Computed values

When NH4MnPO4·H2O in No. 62 is calculated with r2SCAN+U+rVV10, the electron band mass is 0.48 mₑ.